Relaxed structures from a DFT study of interstitial H near the interface of pseudomorphic Ge on Si(001)

They can include metastable forms and reference structures, such as a clean host or a free molecule. Learned potentials proposed many of the starting structures, and made any amorphous part.

A periodic cell (Ge120HSi120, charge -1), relaxed in r2SCAN:
241
Lattice="12.174 0 0 0 12.174 0 0 0 33.8162" pbc="T T T"
Ge 7.911 0.612 0.72
Ge 11.563 1.829 0.721
Ge 3.034 3.047 0.711
Ge 6.692 4.264 0.716
Ge 10.345 5.489 0.713
Ge 1.823 6.701 0.716
Ge 5.475 7.911 0.711
Ge 9.129 9.136 0.719
Ge 0.611 10.35 0.713
Ge 4.259 11.568 0.719
Ge 3.643 1.224 2.175
Ge 7.303 2.441 2.182
Ge 10.955 3.664 2.175
Ge 2.425 4.872 2.178
Ge 6.089 6.092 2.181
Ge 9.738 7.31 2.183
Ge 1.212 8.525 2.181
Ge 4.871 9.736 2.175
Ge 8.519 10.961 2.185
Ge 0 12.171 2.179
Ge 1.824 0.608 3.639
Ge 5.468 1.834 3.628
Ge 9.133 3.06 3.633
Ge 0.602 4.265 3.642
Ge 4.254 5.479 3.627
Ge 7.908 6.717 3.641
Ge 11.559 7.931 3.643
Ge 3.045 9.131 3.631
Ge 6.696 10.325 3.635
Ge 10.359 11.545 3.637
Ge 9.748 1.219 5.063
Ge 1.206 2.433 5.1
Ge 4.87 3.662 5.092
Ge 8.516 4.887 5.093
Ge 12.164 6.098 5.097
Ge 3.652 7.303 5.09
Ge 7.365 8.544 5.127
Ge 10.894 9.718 5.129
Ge 2.441 10.953 5.098
Ge 6.079 12.169 5.064
Ge 7.896 0.658 6.486
Ge 3.041 3.048 6.548
Ge 5.49 7.922 6.525
Ge 0.596 10.334 6.527
Ge 11.551 1.828 6.56
Ge 6.69 4.284 6.553
Ge 10.331 5.518 6.561
Ge 1.823 6.7 6.553
Ge 4.268 11.574 6.557
Ge 9.054 9.353 6.676
Ge 3.659 1.231 8.016
Ge 7.304 2.454 8.004
Ge 10.949 3.675 8.007
Ge 2.434 4.872 8.012
Ge 6.082 6.109 8.007
Ge 9.704 7.386 7.972
Ge 1.2 8.523 8.014
Ge 4.852 9.72 7.998
Ge 0.025 12.16 7.998
Ge 8.394 11.335 8.315
H 7.952 0.489 9.245
Ge 1.835 0.607 9.47
Ge 5.489 1.825 9.469
Ge 9.138 3.034 9.467
Ge 0.61 4.25 9.47
Ge 4.265 5.48 9.468
Ge 7.928 6.686 9.457
Ge 11.543 7.888 9.458
Ge 3.03 9.129 9.468
Ge 6.623 10.278 9.527
Ge 10.446 11.548 9.527
Ge 9.773 1.216 10.934
Ge 1.217 2.428 10.937
Ge 4.87 3.649 10.928
Ge 8.531 4.862 10.923
Ge 12.171 6.077 10.926
Ge 3.649 7.303 10.93
Ge 2.438 10.956 10.938
Ge 6.063 12.158 10.934
Ge 7.296 8.472 10.953
Ge 10.986 9.699 10.953
Ge 7.918 0.6 12.363
Ge 11.568 1.842 12.413
Ge 3.045 3.045 12.391
Ge 6.701 4.257 12.383
Ge 10.347 5.477 12.393
Ge 1.821 6.695 12.387
Ge 5.467 7.895 12.409
Ge 9.127 9.131 12.39
Ge 0.621 10.339 12.407
Ge 4.251 11.578 12.413
Ge 7.309 2.422 13.837
Ge 9.739 7.307 13.85
Ge 8.519 10.963 13.846
Ge 0.003 0.002 13.854
Ge 3.638 1.223 13.866
Ge 10.964 3.664 13.867
Ge 2.432 4.871 13.85
Ge 6.083 6.07 13.86
Ge 1.227 8.515 13.864
Ge 4.864 9.738 13.854
Ge 1.819 0.609 15.322
Ge 5.481 1.825 15.303
Ge 9.127 3.042 15.303
Ge 0.613 4.27 15.32
Ge 4.258 5.468 15.314
Ge 7.913 6.692 15.307
Ge 11.564 7.913 15.31
Ge 3.05 9.123 15.319
Ge 6.696 10.345 15.304
Ge 10.347 11.565 15.304
Ge 9.738 1.217 16.769
Ge 1.212 2.437 16.78
Ge 4.869 3.644 16.775
Ge 8.521 4.866 16.771
Ge 0.001 6.093 16.78
Ge 3.656 7.296 16.779
Ge 7.305 8.52 16.769
Ge 10.956 9.741 16.771
Ge 2.436 10.954 16.776
Ge 6.086 12.172 16.768
Si 7.912 0.607 18.173
Si 11.559 1.827 18.179
Si 3.042 3.04 18.18
Si 6.695 4.26 18.176
Si 10.345 5.477 18.177
Si 1.827 6.697 18.182
Si 5.482 7.911 18.178
Si 9.13 9.13 18.174
Si 0.608 10.348 18.177
Si 4.262 11.564 18.177
Si 12.172 0 19.532
Si 3.651 1.215 19.534
Si 7.304 2.433 19.53
Si 10.953 3.652 19.534
Si 2.434 4.868 19.534
Si 6.088 6.086 19.534
Si 9.738 7.304 19.531
Si 1.217 8.523 19.535
Si 4.871 9.738 19.532
Si 8.521 10.956 19.53
Si 1.824 0.608 20.893
Si 5.478 1.826 20.893
Si 9.128 3.043 20.894
Si 0.607 4.26 20.894
Si 4.26 5.478 20.894
Si 7.913 6.696 20.894
Si 11.564 7.913 20.893
Si 3.044 9.132 20.894
Si 6.696 10.348 20.892
Si 10.346 11.565 20.892
Si 6.086 0 22.253
Si 9.738 1.217 22.253
Si 1.216 2.434 22.254
Si 4.869 3.652 22.253
Si 8.52 4.869 22.254
Si -0.001 6.087 22.253
Si 3.651 7.305 22.253
Si 7.304 8.522 22.253
Si 10.955 9.739 22.253
Si 2.434 10.957 22.254
Si 7.912 0.609 23.613
Si 11.564 1.826 23.613
Si 3.043 3.044 23.613
Si 6.694 4.262 23.614
Si 10.347 5.478 23.613
Si 1.825 6.696 23.613
Si 5.477 7.914 23.613
Si 9.129 9.131 23.613
Si 0.607 10.348 23.613
Si 4.26 11.566 23.613
Si 12.172 0 24.973
Si 3.651 1.218 24.973
Si 7.303 2.435 24.973
Si 10.955 3.652 24.973
Si 2.434 4.87 24.973
Si 6.085 6.088 24.973
Si 9.738 7.305 24.973
Si 1.216 8.522 24.973
Si 4.868 9.74 24.973
Si 8.52 10.957 24.973
Si 1.825 0.61 26.332
Si 5.477 1.827 26.333
Si 9.129 3.044 26.333
Si 0.607 4.262 26.332
Si 4.259 5.48 26.333
Si 7.912 6.697 26.333
Si 11.563 7.914 26.333
Si 3.042 9.132 26.332
Si 6.694 10.349 26.333
Si 10.346 11.566 26.333
Si 6.085 0.001 27.694
Si 9.737 1.219 27.694
Si 1.216 2.436 27.692
Si 4.868 3.654 27.693
Si 8.52 4.871 27.692
Si 12.172 6.088 27.693
Si 3.651 7.306 27.693
Si 7.303 8.523 27.693
Si 10.954 9.74 27.693
Si 2.433 10.958 27.692
Si 7.911 0.611 29.054
Si 11.563 1.828 29.053
Si 3.042 3.045 29.052
Si 6.695 4.262 29.053
Si 10.346 5.48 29.052
Si 1.824 6.697 29.052
Si 5.477 7.915 29.053
Si 9.129 9.133 29.053
Si 0.607 10.35 29.052
Si 4.259 11.566 29.053
Si 12.172 0.002 30.413
Si 3.65 1.219 30.412
Si 7.302 2.437 30.415
Si 10.953 3.655 30.412
Si 2.432 4.87 30.412
Si 6.086 6.088 30.412
Si 9.737 7.306 30.412
Si 1.216 8.525 30.412
Si 4.869 9.741 30.413
Si 8.52 10.959 30.415
Si 1.824 0.61 31.773
Si 5.475 1.827 31.774
Si 9.129 3.046 31.775
Si 0.605 4.264 31.772
Si 4.258 5.478 31.771
Si 7.911 6.698 31.773
Si 11.563 7.918 31.772
Si 3.043 9.132 31.772
Si 6.694 10.35 31.776
Si 10.346 11.569 31.775
Si 6.085 0.003 33.132
Si 9.737 1.22 33.132
Si 1.21 2.437 33.126
Si 4.866 3.654 33.129
Si 8.519 4.873 33.129
Si 12.172 6.093 33.126
Si 3.65 7.304 33.126
Si 7.305 8.524 33.13
Si 10.955 9.743 33.13
Si 2.436 10.959 33.128

A periodic cell (Ge120HSi120, charge -1), relaxed in r2SCAN:
241
Lattice="12.174 0 0 0 12.174 0 0 0 33.8162" pbc="T T T"
Ge 7.913 0.61 0.72
Ge 11.564 1.828 0.719
Ge 3.043 3.043 0.717
Ge 6.693 4.257 0.714
Ge 10.347 5.479 0.716
Ge 1.823 6.699 0.71
Ge 5.48 7.915 0.713
Ge 9.129 9.135 0.716
Ge 0.609 10.354 0.715
Ge 4.26 11.567 0.717
Ge -0.001 0.003 2.184
Ge 3.655 1.218 2.183
Ge 7.304 2.436 2.184
Ge 10.954 3.654 2.182
Ge 2.427 4.873 2.173
Ge 6.083 6.084 2.172
Ge 9.74 7.308 2.176
Ge 1.224 8.528 2.173
Ge 4.876 9.741 2.178
Ge 8.522 10.958 2.185
Ge 1.828 0.612 3.639
Ge 5.48 1.824 3.643
Ge 9.13 3.045 3.642
Ge 0.607 4.262 3.636
Ge 4.25 5.484 3.626
Ge 7.911 6.69 3.624
Ge 11.572 7.923 3.626
Ge 3.052 9.129 3.632
Ge 6.695 10.354 3.643
Ge 10.348 11.568 3.643
Ge 6.098 0.006 5.113
Ge 9.731 1.217 5.104
Ge 1.214 2.436 5.1
Ge 4.856 3.662 5.082
Ge 8.517 4.875 5.094
Ge 0.003 6.099 5.084
Ge 3.652 7.304 5.099
Ge 7.298 8.509 5.082
Ge 10.957 9.736 5.095
Ge 2.45 10.955 5.089
Ge 6.678 4.266 6.535
Ge 10.354 5.493 6.54
Ge 9.117 9.122 6.534
Ge 0.625 10.34 6.539
Ge 7.92 0.615 6.585
Ge 11.563 1.824 6.558
Ge 3.044 3.045 6.555
Ge 1.824 6.692 6.558
Ge 5.478 7.917 6.557
Ge 4.263 11.573 6.565
Ge 3.658 1.229 8.028
Ge 7.304 2.471 8.015
Ge 10.993 3.684 7.997
Ge 2.442 4.869 8.021
Ge 6.091 6.088 8.013
Ge 9.739 7.31 8.011
Ge 1.219 8.521 8.018
Ge 4.873 9.742 8.021
Ge 8.537 10.934 8.013
Ge 0.048 12.168 7.998
Ge 9.145 3.143 9.422
Ge 10.415 11.496 9.422
Ge 1.834 0.626 9.492
Ge 5.487 1.837 9.481
Ge 0.631 4.24 9.488
Ge 4.268 5.484 9.478
Ge 7.913 6.707 9.479
Ge 11.567 7.903 9.479
Ge 3.042 9.138 9.479
Ge 6.698 10.361 9.479
H 8.031 0.65 9.714
Ge 9.363 1.094 10.641
Ge 6.069 0.003 10.944
Ge 4.845 3.649 10.941
Ge 12.171 6.072 10.933
Ge 3.647 7.308 10.937
Ge 7.29 8.531 10.934
Ge 2.41 10.954 10.943
Ge 1.135 2.402 10.977
Ge 8.531 4.896 10.952
Ge 10.973 9.724 10.951
Ge 11.344 1.755 12.275
Ge 3.001 3.032 12.386
Ge 6.691 4.248 12.389
Ge 10.359 5.47 12.419
Ge 1.819 6.695 12.394
Ge 5.472 7.914 12.4
Ge 9.12 9.14 12.391
Ge 0.598 10.362 12.421
Ge 4.237 11.563 12.393
Ge 7.861 0.593 12.465
Ge 12.151 0.062 13.822
Ge 10.975 3.595 13.822
Ge 6.087 6.08 13.848
Ge 3.632 1.216 13.854
Ge 7.3 2.446 13.888
Ge 2.424 4.863 13.853
Ge 9.741 7.312 13.851
Ge 1.215 8.524 13.857
Ge 4.857 9.744 13.856
Ge 8.526 10.949 13.887
Ge 1.805 0.607 15.306
Ge 5.458 1.832 15.314
Ge 9.148 3.059 15.31
Ge 0.59 4.259 15.302
Ge 4.256 5.475 15.305
Ge 7.912 6.696 15.306
Ge 11.563 7.918 15.315
Ge 3.04 9.127 15.318
Ge 6.686 10.339 15.317
Ge 10.369 11.569 15.312
Ge 6.079 0.002 16.771
Ge 9.733 1.219 16.769
Ge 1.209 2.437 16.77
Ge 4.856 3.654 16.78
Ge 8.521 4.873 16.775
Ge 12.169 6.085 16.772
Ge 3.647 7.299 16.774
Ge 7.295 8.515 16.777
Ge 10.958 9.744 16.779
Ge 2.428 10.961 16.773
Si 7.907 0.61 18.173
Si 11.558 1.828 18.175
Si 3.03 3.045 18.18
Si 6.691 4.262 18.174
Si 10.345 5.484 18.18
Si 1.82 6.695 18.178
Si 5.471 7.907 18.182
Si 9.126 9.131 18.174
Si 0.609 10.348 18.183
Si 4.256 11.564 18.176
Si 12.17 0.003 19.532
Si 3.646 1.218 19.531
Si 7.299 2.435 19.53
Si 10.951 3.654 19.532
Si 2.426 4.87 19.536
Si 6.082 6.083 19.535
Si 9.735 7.308 19.534
Si 1.217 8.522 19.535
Si 4.866 9.739 19.533
Si 8.516 10.958 19.529
Si 1.822 0.61 20.894
Si 5.473 1.827 20.891
Si 9.125 3.045 20.892
Si 0.601 4.262 20.896
Si 4.255 5.477 20.895
Si 7.909 6.696 20.893
Si 11.563 7.915 20.894
Si 3.041 9.132 20.895
Si 6.692 10.348 20.892
Si 10.343 11.567 20.891
Si 6.083 0.001 22.252
Si 9.735 1.219 22.252
Si 1.213 2.436 22.255
Si 4.865 3.652 22.254
Si 8.517 4.87 22.253
Si 12.169 6.089 22.255
Si 3.649 7.305 22.254
Si 7.301 8.522 22.254
Si 10.953 9.742 22.253
Si 2.431 10.958 22.255
Si 7.909 0.61 23.612
Si 11.561 1.827 23.613
Si 3.039 3.044 23.614
Si 6.691 4.262 23.613
Si 10.343 5.479 23.614
Si 1.822 6.697 23.613
Si 5.475 7.914 23.614
Si 9.127 9.131 23.613
Si 0.605 10.35 23.614
Si 4.258 11.567 23.613
Si 12.17 0.001 24.974
Si 3.649 1.219 24.974
Si 7.301 2.436 24.973
Si 10.953 3.653 24.973
Si 2.432 4.871 24.974
Si 6.084 6.088 24.974
Si 9.736 7.306 24.974
Si 1.214 8.523 24.973
Si 4.866 9.741 24.973
Si 8.518 10.958 24.972
Si 1.823 0.61 26.333
Si 5.476 1.828 26.333
Si 9.127 3.045 26.333
Si 0.606 4.262 26.333
Si 4.258 5.48 26.333
Si 7.91 6.697 26.334
Si 11.562 7.914 26.333
Si 3.04 9.132 26.333
Si 6.693 10.349 26.332
Si 10.344 11.566 26.333
Si 6.085 0.002 27.693
Si 9.736 1.219 27.693
Si 1.215 2.436 27.693
Si 4.868 3.654 27.693
Si 8.52 4.871 27.693
Si 12.172 6.088 27.693
Si 3.65 7.306 27.694
Si 7.301 8.524 27.693
Si 10.954 9.741 27.693
Si 2.432 10.958 27.693
Si 7.911 0.61 29.053
Si 11.563 1.827 29.052
Si 3.042 3.045 29.053
Si 6.694 4.262 29.053
Si 10.346 5.479 29.053
Si 1.824 6.697 29.053
Si 5.476 7.915 29.053
Si 9.127 9.132 29.053
Si 0.606 10.349 29.053
Si 4.258 11.566 29.052
Si 12.172 0.002 30.413
Si 3.651 1.219 30.412
Si 7.303 2.436 30.413
Si 10.955 3.653 30.413
Si 2.433 4.871 30.413
Si 6.086 6.089 30.413
Si 9.737 7.306 30.412
Si 1.215 8.524 30.413
Si 4.868 9.742 30.413
Si 8.52 10.959 30.413
Si 1.825 0.611 31.773
Si 5.477 1.826 31.773
Si 9.129 3.044 31.775
Si 0.608 4.262 31.774
Si 4.26 5.48 31.773
Si 7.912 6.697 31.774
Si 11.562 7.916 31.773
Si 3.042 9.133 31.773
Si 6.694 10.35 31.774
Si 10.346 11.568 31.774
Si 6.087 0.002 33.131
Si 9.738 1.219 33.132
Si 1.216 2.436 33.131
Si 4.867 3.651 33.127
Si 8.52 4.87 33.13
Si 12.171 6.089 33.126
Si 3.652 7.307 33.127
Si 7.305 8.524 33.127
Si 10.956 9.743 33.13
Si 2.434 10.96 33.128

A periodic cell (Ge120HSi120, charge -1), relaxed in r2SCAN:
241
Lattice="12.174 0 0 0 12.174 0 0 0 33.8162" pbc="T T T"
Ge 7.909 0.61 0.72
Ge 11.562 1.83 0.717
Ge 3.039 3.044 0.717
Ge 6.692 4.262 0.719
Ge 10.343 5.479 0.717
Ge 1.819 6.696 0.712
Ge 5.475 7.908 0.713
Ge 9.128 9.135 0.715
Ge 0.61 10.349 0.713
Ge 4.259 11.565 0.716
Ge 0.002 0.001 2.174
Ge 3.648 1.216 2.18
Ge 7.3 2.437 2.184
Ge 10.95 3.654 2.182
Ge 2.422 4.871 2.176
Ge 6.084 6.088 2.184
Ge 9.737 7.31 2.177
Ge 1.211 8.521 2.178
Ge 4.863 9.733 2.174
Ge 8.518 10.958 2.183
Ge 1.821 0.614 3.637
Ge 5.471 1.828 3.639
Ge 9.125 3.045 3.641
Ge 0.602 4.263 3.639
Ge 4.247 5.48 3.63
Ge 7.915 6.699 3.635
Ge 11.562 7.911 3.639
Ge 3.04 9.124 3.634
Ge 6.686 10.341 3.632
Ge 10.351 11.571 3.631
Ge 9.762 1.221 5.094
Ge 1.197 2.433 5.099
Ge 4.85 3.658 5.092
Ge 8.541 4.885 5.096
Ge 12.157 6.084 5.104
Ge 3.648 7.302 5.101
Ge 7.305 8.522 5.1
Ge 10.955 9.744 5.091
Ge 2.432 10.953 5.087
Ge 6.078 12.165 5.088
Ge 7.918 0.601 6.519
Ge 6.692 4.272 6.519
Ge 0.608 10.35 6.55
Ge 11.543 1.889 6.586
Ge 3.025 3.042 6.553
Ge 10.368 5.42 6.587
Ge 1.817 6.69 6.554
Ge 5.479 7.906 6.559
Ge 9.133 9.138 6.556
Ge 4.249 11.569 6.551
Ge 7.252 2.419 7.942
Ge 12.163 0.014 7.986
Ge 3.628 1.215 8.014
Ge 2.394 4.858 8.021
Ge 6.083 6.074 8.019
Ge 9.752 7.295 7.988
Ge 1.211 8.521 8.014
Ge 4.864 9.74 8.008
Ge 8.512 10.966 8.016
Ge 10.733 3.58 8.135
Ge 0.527 4.228 9.43
Ge 1.801 0.607 9.464
Ge 5.459 1.829 9.463
Ge 4.237 5.475 9.466
Ge 7.924 6.722 9.455
Ge 11.563 7.898 9.475
Ge 3.039 9.134 9.471
Ge 6.682 10.358 9.473
Ge 10.365 11.55 9.457
Ge 8.75 2.919 9.77
H 7.419 2.477 10.695
Ge 6.09 0.014 10.929
Ge 1.226 2.453 10.915
Ge 4.878 3.663 10.927
Ge 0.024 6.066 10.919
Ge 3.66 7.31 10.93
Ge 7.305 8.533 10.929
Ge 10.96 9.729 10.929
Ge 2.433 10.964 10.929
Ge 9.806 1.147 10.986
Ge 8.537 4.97 10.986
Ge 7.929 0.586 12.395
Ge 11.613 1.821 12.408
Ge 3.05 3.056 12.38
Ge 6.696 4.297 12.393
Ge 10.385 5.51 12.411
Ge 1.834 6.695 12.386
Ge 5.484 7.915 12.394
Ge 9.131 9.136 12.396
Ge 0.611 10.347 12.389
Ge 4.265 11.568 12.386
Ge 3.655 1.225 13.843
Ge 7.312 2.442 13.823
Ge 10.956 3.65 13.849
Ge 1.216 8.519 13.849
Ge 2.436 4.871 13.853
Ge 6.07 6.092 13.873
Ge 9.746 7.32 13.867
Ge 4.87 9.743 13.85
Ge 8.509 10.948 13.873
Ge 0.016 12.167 13.867
Ge 1.841 0.608 15.316
Ge 5.49 1.833 15.293
Ge 9.124 3.043 15.302
Ge 0.606 4.263 15.306
Ge 4.248 5.488 15.324
Ge 7.909 6.702 15.311
Ge 11.569 7.925 15.321
Ge 3.044 9.13 15.307
Ge 6.69 10.336 15.323
Ge 10.349 11.562 15.31
Ge 6.087 0.006 16.766
Ge 9.74 1.22 16.767
Ge 1.22 2.438 16.77
Ge 4.872 3.651 16.767
Ge 8.523 4.871 16.768
Ge 0 6.088 16.774
Ge 3.643 7.31 16.783
Ge 7.303 8.517 16.786
Ge 10.963 9.749 16.784
Ge 2.444 10.956 16.777
Si 7.914 0.611 18.171
Si 11.566 1.829 18.172
Si 3.046 3.045 18.174
Si 6.696 4.262 18.172
Si 10.346 5.48 18.175
Si 1.82 6.7 18.183
Si 5.476 7.911 18.184
Si 9.133 9.134 18.18
Si 0.615 10.354 18.183
Si 4.268 11.568 18.178
Si 0.002 0.006 19.533
Si 3.652 1.219 19.532
Si 7.305 2.436 19.529
Si 10.957 3.654 19.53
Si 2.436 4.87 19.532
Si 6.086 6.084 19.534
Si 9.74 7.306 19.533
Si 1.216 8.525 19.538
Si 4.873 9.741 19.535
Si 8.522 10.961 19.532
Si 1.827 0.613 20.894
Si 5.479 1.828 20.891
Si 9.13 3.045 20.891
Si 0.609 4.262 20.892
Si 4.26 5.478 20.895
Si 7.913 6.697 20.893
Si 11.563 7.916 20.896
Si 3.045 9.133 20.895
Si 6.698 10.35 20.895
Si 10.349 11.569 20.892
Si 6.087 0.003 22.253
Si 9.739 1.22 22.253
Si 1.217 2.438 22.254
Si 4.869 3.652 22.254
Si 8.522 4.871 22.252
Si 0 6.088 22.253
Si 3.653 7.306 22.254
Si 7.305 8.523 22.253
Si 10.955 9.742 22.254
Si 2.434 10.959 22.254
Si 7.913 0.611 23.613
Si 11.565 1.828 23.613
Si 3.043 3.045 23.614
Si 6.696 4.263 23.613
Si 10.348 5.479 23.613
Si 1.826 6.697 23.613
Si 5.478 7.915 23.613
Si 9.13 9.133 23.614
Si 0.608 10.35 23.613
Si 4.26 11.568 23.613
Si 12.173 0.002 24.973
Si 3.651 1.219 24.974
Si 7.304 2.437 24.973
Si 10.956 3.654 24.974
Si 2.434 4.872 24.974
Si 6.087 6.089 24.973
Si 9.739 7.306 24.973
Si 1.216 8.524 24.973
Si 4.869 9.741 24.973
Si 8.52 10.959 24.973
Si 1.824 0.61 26.333
Si 5.477 1.828 26.333
Si 9.129 3.045 26.333
Si 0.608 4.263 26.333
Si 4.26 5.48 26.333
Si 7.912 6.697 26.333
Si 11.564 7.914 26.333
Si 3.042 9.133 26.332
Si 6.694 10.35 26.333
Si 10.346 11.567 26.333
Si 6.085 0.002 27.694
Si 9.737 1.219 27.693
Si 1.216 2.436 27.693
Si 4.868 3.654 27.693
Si 8.52 4.871 27.693
Si 12.172 6.088 27.693
Si 3.651 7.306 27.693
Si 7.303 8.523 27.692
Si 10.955 9.74 27.693
Si 2.433 10.958 27.693
Si 7.911 0.61 29.054
Si 11.563 1.828 29.052
Si 3.042 3.045 29.052
Si 6.694 4.262 29.053
Si 10.346 5.479 29.053
Si 1.824 6.697 29.052
Si 5.477 7.915 29.052
Si 9.128 9.132 29.052
Si 0.606 10.349 29.053
Si 4.259 11.567 29.053
Si 12.172 0.002 30.413
Si 3.65 1.219 30.413
Si 7.302 2.436 30.414
Si 10.953 3.653 30.413
Si 2.432 4.87 30.412
Si 6.084 6.088 30.413
Si 9.736 7.306 30.412
Si 1.215 8.523 30.413
Si 4.868 9.74 30.412
Si 8.52 10.958 30.413
Si 1.824 0.611 31.773
Si 5.476 1.827 31.775
Si 9.127 3.045 31.775
Si 0.606 4.262 31.773
Si 4.258 5.478 31.773
Si 7.91 6.697 31.773
Si 11.561 7.915 31.772
Si 3.042 9.131 31.773
Si 6.694 10.349 31.774
Si 10.346 11.568 31.774
Si 6.085 0 33.13
Si 9.736 1.219 33.132
Si 1.214 2.436 33.129
Si 4.866 3.653 33.131
Si 8.518 4.871 33.13
Si 12.168 6.088 33.127
Si 3.647 7.303 33.127
Si 7.302 8.522 33.129
Si 10.955 9.742 33.128
Si 2.434 10.958 33.127
